Computed values

crystal & space group & case & functional & result \\
\hline
AlScBr$_{4}$Cl$_{2}$(111) surface & C2 & - & r2SCAN+rVV10 & specific surface energy 0.22 J m⁻² \\
AlSc$_{3}$O & Pm$\bar{3}$m & - & r²SCAN & volume 16.7 Å^3/atom \\
CuBS & R3m & - & DD-r2SCANH with spin-orbit coupling & bandgap difference (lowest direct − fundamental, DD-r2SCANH) 0.23 eV \\
Ru$_{2}$TiO$_{6}$ & P2$_{1}$/c & - & r²SCAN & calculated VBM–CBM gap 0.00 eV \\
LuO$_{4}$N & I$\bar{4}$ & - & r2SCANh & total magnetic moment per atom 0.00 Bohr magnetons per atom \\
In$_{3}$CuRu$_{2}$Zr$_{3}$(21$\bar{3}$1) surface & P$\bar{6}$2m & - & r²SCAN & specific surface energy 1.59 J m⁻² \\
AuInSnTe4 & I-4 & temperature: 300 & Boltzmann equation in r2SCAN & average lattice thermal conductivity at room temperature from the Boltzmann transport equation with r2SCAN 0.80 W m-1 K-1; lattice contribution to the thermal conductivity along the least conducting axis at room temperature, calculated by solving the BTE with the r²SCAN functional 0.70 W m-1 K-1; κ$_{ph}$ anisotropy ratio (max/min, 300 K, r2SCAN-BTE) 1.23; mean relative phonon linewidth at room temperature (BTE, r2SCAN) 3.34 %; coherence fraction κ$_{C}$/(κ$_{P}$ + κ$_{C}$) at room temperature from r2SCAN BTE calculations 6.49 % \\
Li3Ti3VPt4In4 & R3m & - & r2SCAN+rVV10 & total magnetic moment per atom 0.00 Bohr magnetons per atom \\